Calculated properties

Formula, Space group, Case, Method, Remark, ΔE relative to R-3m [meV atom⁻¹]
1T-FeCl2, No. 164, started as C2/m, PET-OMat-S (machine-learned potential), doubtful: it includes the strain energy of another functional's geometry, 0.86
Ni3Cu, No. 139, -, BLYP, doubtful: it includes the strain energy of another functional's geometry, 20.77
wurtzite SiGe, P63mc, -, PET-OMAD-S (machine-learned potential), -, 5.05
ordered Sc0.5Al0.5N, No. 141, -, SCAN, doubtful: it includes the strain energy of another functional's geometry, 43.87
h-MgO, -, -, SevenNet-l3i5 (machine-learned potential), -, -13.41
SiSn, P63mc, -, LDA, doubtful: it includes the strain energy of another functional's geometry, -66.43
MgS2, R-3m, started as C2/m, PBE+D3(BJ), -, 0.00
1T-CrS2, -, -, r²SCAN, doubtful: it includes the strain energy of another functional's geometry, -411.8